{"formula": "K3LiSi4", "sg": "P213", "xc": "DFT-HSE06", "formation energy from the elements [eV per atom]": -0.08}
{"formula": "(0001)-oriented trigonal zirconium(IV) telluride surface", "sg": "P-3m1, #164", "xc": "vdW-DF-cx", "WF [eV]": 4.99}